DFT results

Task: estimate the PET-OMAD-S (machine-learned potential) result for ZnCsAs (space group P4/nmm).
Answer: K0 26 GPa

Q: What does DFT-PBEsol give for InCuSiO4 (space group Imma)?
A: The K0 is 140 GPa.

Q: What does PET-OMat-S (machine-learned potential) give for AlGa3InP5 (space group Cm)?
A: The K0 is 73 GPa.

Task: estimate the PET-OMAD-S (machine-learned potential) result for Sn4SiGe5 (space group R3m).
Answer: K0 52 GPa

Q: What does SevenNet-l3i5 (machine-learned potential) give for SnLa4Ge3 (space group Cm)?
A: The K0 is 56 GPa.

Q: What does HSE12s give for Al2Hg2Sr (space group I4/mmm)?
A: The K0 is 57 GPa.

Q: What does DFT-PBEsol give for BiIrTe (space group P213)?
A: The K0 is 126 GPa.

Q: What does DFT-PBEsol give for Ga2AlLaO6 (space group R-3)?
A: The K0 is 152 GPa.

Q: What does DFT-PBEsol give for ZrCo2As2 (space group I4/mmm)?
A: The K0 is 172 GPa.

Q: What does MACE-MPA-0 (machine-learned potential) give for MoTiSi4C6 (space group Pmm2)?
A: The K0 is 187 GPa.

Q: What does r2SCAN+rVV10 give for Co4S3OCl4 (space group P3m1)?
A: The K0 is 44 GPa.

Q: What does PET-MAD-S 1.6 (machine-learned potential) give for K2RbFrOBr2 (space group I4mm)?
A: The K0 is 12 GPa.

Task: estimate the MACE-MPA-0 (machine-learned potential) result for AlSc4Mg3 (space group P4/mmm).
Answer: K0 57 GPa

Q: What does PET-OMat-S (machine-learned potential) give for Ni3YSi2 (space group Cmmm)?
A: The K0 is 151 GPa.

Task: estimate the PET-OMAD-S (machine-learned potential) result for RbZnScBr6 (space group P312).
Answer: K0 16 GPa

Task: estimate the PET-OMat-S (machine-learned potential) result for Ca2KRbP2 (space group P4mm).
Answer: K0 23 GPa

Q: What does DFT-HSE06 give for Au2Ag2Nb (space group Cm)?
A: The K0 is 144 GPa.

Task: estimate the MACE-MPA-0 (machine-learned potential) result for AlCuTi (space group P63/mmc).
Answer: K0 115 GPa

Q: What does PET-OMAD-S (machine-learned potential) give for ScYP2 (space group P4/mmm)?
A: The K0 is 89 GPa.

Task: estimate the DFT-r2SCAN result for Ti3HfN4 (space group Pmmm).
Answer: K0 283 GPa

Q: What does DFT-PBEsol give for AuTaZr2N (space group P4/mmm)?
A: The K0 is 195 GPa.

Task: estimate the EAM (force field) result for NiWTi2 (space group P4/mmm).
Answer: K0 163 GPa

Task: estimate the DFT-PBEsol result for Cs2GeS3 (space group C2/m).
Answer: K0 15 GPa

Q: What does Stillinger-Weber (force field) give for Zn2Cd2SSe3 (space group Amm2)?
A: The K0 is 65 GPa.

Q: What does PET-OMAD-S (machine-learned potential) give for MgSnP2 (space group I-42d)?
A: The K0 is 58 GPa.

Q: What does DFT-PBEsol give for ZnAu2Mg3 (space group Cmmm)?
A: The K0 is 79 GPa.

Q: What does PET-OMAD-S (machine-learned potential) give for Pd2PtIn (space group P4/mmm)?
A: The K0 is 166 GPa.

Q: What does MACE-MPA-0 (machine-learned potential) give for AuAgBa2 (space group P3m1)?
A: The K0 is 11 GPa.

Q: What does MACE-MPA-0+D3(BJ) (machine-learned potential) give for SrBaTeBr2 (space group P2/m)?
A: The K0 is 16 GPa.

Q: What does PET-OMat-S (machine-learned potential) give for Al5CoTi (space group P4/mmm)?
A: The K0 is 107 GPa.

Q: What does MACE-MPA-0 (machine-learned potential) give for AlHfNi6 (space group P-6m2)?
A: The K0 is 167 GPa.

Task: estimate the PET-OMat-S (machine-learned potential) result for ZrCoSi2 (space group R-3m).
Answer: K0 161 GPa